Crystal  Symmetry  Method  Theoretical least direct gap [eV]  observed
Mg2GeO4  Fd-3m  HSE06 hybrid DFT  5.22  Mg2GeO4 (spinel, Fd-3m): optical gap = 5.1 eV (film, spectroscopic ellipsometry)